When a single Ag adatom on 1L-WS2 is calculated with r2SCAN+rVV10, the closest S separation at the diffusion saddle point (lowest-barrier hop) is 2.70 Å, the vertical distance above the clean surface's outermost atom at the saddle of the minimum-barrier hop is 2.17 Å, the q_Bader(TS), lowest-barrier hop is 0.18 e and the abs(m_s) of the adatom from Hirshfeld partitioning, saddle point of the lowest-barrier hop is 0.57 μ_B.